DFT results

hcp calcium, initial structure: hcp by DFT-PBE (remark: doubtful: it includes the strain energy of another functional's geometry) -> total energy with respect to the face-centered cubic phase -0.76 meV atom⁻¹
dhcp copper by MEAM (force field) -> total energy with respect to the face-centered cubic phase 3.73 meV atom⁻¹
platinum (Pt) in Im-3m, cubic by PET-OMat-S (machine-learned potential) -> total energy with respect to the face-centered cubic phase 83.03 meV atom⁻¹
Ag in I4/mmm by PET-OMat-S (machine-learned potential) -> total energy with respect to the face-centered cubic phase 20.99 meV atom⁻¹
body-centered cubic metallic lead by MEAM (force field) -> total energy with respect to the face-centered cubic phase 28.70 meV atom⁻¹